Simulation summary

Within PBEsol on r2SCAN+rVV10 geometries, a vacuum-separated Hf₀.₅Zr₀.₅O₂ (100) slab containing 6 cation planes and constructed from the non-centrosymmetric orthorhombic structure (space group Pca2_1) (polar axis c, Hf and Zr in alternate planes, 1×2 cell, bare, doped with 2 La for Hf and 1 O vacancy per 51 Å² cell, dopants in the middle layers) (remark: not checked against measurements; the doped film is only metastable) is found to have a reaction energy for La doping that consumes hexagonal La₂O₃ and yields monoclinic HfO₂ of 0.779 eV per La. Within LDA on r2SCAN+rVV10 geometries, a free-standing (-111) film of 6 cation layers cut from monoclinic (P21/c) ZrO2 (bare, doped with 1 La for Zr and 1 interstitial H per 44 Å² cell, dopants in the middle layers) (remark: not checked against measurements) is found to have an energy of solution of hexagonal La₂O₃ with uptake of H₂O and formation of monoclinic ZrO₂ of 0.430 eV per La and an abs. change in face-to-face E_vac offset (doped vs. undoped) of 0.54 eV. a vacuum-separated HfO₂ (001) slab containing 6 cation planes and constructed from the non-centrosymmetric orthorhombic structure (space group Pca2_1) (polar axis c, 1×2 cell, with 2 × (OH⁻ added on the positive face and H⁺ added on the negative face), doped with 2 La for Hf and 1 O vacancy per 52 Å² cell, dopants in the outermost cation layer at the polarization's positive face) was studied in one-shot HSE06 on r2SCAN+rVV10 orbitals and geometries (remark: not checked against measurements), where its reaction energy for La doping that consumes hexagonal La₂O₃ and yields monoclinic HfO₂ equals -0.816 eV per La.